Simulation summary

ZrSrTeO6 [P312, #149] was studied in Boltzmann equation in r²SCAN, where its share of the lattice thermal conductivity that is tunnelling between modes at 300 K by the Boltzmann equation in r2SCAN equals 2.97 %, its ratio of the best direction's lattice thermal conductivity to the worst's at 300 K by the Boltzmann equation in r2SCAN equals 1.77, its lattice thermal conductivity in its worst direction at 300 K by the Boltzmann equation in r2SCAN equals 3.41 W/(m K), its mean width of the phonons, as a share of their frequency, at 300 K by the Boltzmann equation in r2SCAN equals 1.47 % and its mean lattice thermal conductivity in r2SCAN at 300 K equals 5.2 W/(m K).

Mn3BaO4 [Pmmm, #47] was studied in r²SCAN+U, where its density equals 5.71 g/cm³ and its energy above competing phases equals 68 meV/atom.

Ga2CaSi2As2 [R-3m, #166] was studied in DD-RSH-CAM with spin-orbit coupling, where its computed band gap equals 0.69 eV.

Within r²SCAN, Zn4In5RhV2O18 [C2/m] is found to have an energy of formation of -1.88 eV/atom.

Pt2La2O7 [Fd-3m, #227] was studied in HSE06, where its net moment equals 0.00 μB/atom.

BeMn4B3 [Imm2, #44] was studied in r²SCAN, where its shear modulus equals 169 GPa and its Young's modulus equals 387 GPa.

Ni3K4Si12P8 [Pm-3n, #223] was studied in DD-RSH-CAM, where its computed band gap equals 0.55 eV.

Within r²SCAN, the ordered Mg0.5Hg0.25Cd0.25S (120) surface [Pmn2_1, #31] is found to have a surface energy of 0.44 J/m2.